1. HfNb3CN3 in Pm-3m: r2SCAN VRH Poisson's ratio 0.276, longitudinal sound velocity v_l (polycrystalline) 7.441 km s⁻¹, transverse acoustic velocity v_T in polycrystalline form 4.137 km s⁻¹, Debye characteristic temperature from elastic data 615.9 K
2. Ru-Cu-Ni compound Ru₂CuNi in P4mm, using the Ru₂PtNi cell parameters: PBEsol calculated energy band gap 0.00 eV
3. Cu-Sn compound Cu₃Sn in P6₃/mmc: PET-OMAD-S (machine-learned potential) lowest zone-center optical phonon frequency (negative if imaginary) 57.71 cm⁻¹
4. Rh-Co compound RhCo₅ in P4/mmm: r2SCAN+rVV10 electronic density of states near the Fermi level (within about 0.2 eV) 0.791 states/eV per atom, spin polarisation in the vicinity of the Fermi level -58.50 %, maximum atom-resolved spin moment 2.035 μB